{"compound": "KCdSb", "space_group": "P4/nmm", "method": "SevenNet-0+D3(BJ) (machine-learned potential)", "V/N [Å3/atom]": 31.2}
{"compound": "CdZn3Se4", "space_group": "P3m1", "method": "PBEsol", "mass per unit volume [g/cc]": 5.438, "average nearest-neighbor distance ⟨d_NN⟩ [angstrom]": 2.465, "lattice parameter a [angstrom]": 4.051, "c [angstrom]": 13.41, "⟨d_NN⟩ (Se site, 4-fold coordination) [angstrom]": 2.495}